Simulation summary

[RS-DDH] Al5As4InP2 in P3m1, trigonal: calculated largest gap near E_F = 1.291 eV, calculated occupied-unoccupied gap = 1.291 eV
[HSE] AlAs3Ga2 in P31m, trigonal, Cd on the Ga site (site 1 of 2), 1/12 substitution: calculated largest gap near E_F = 1.351 eV, calculated occupied-unoccupied gap = 0.000 eV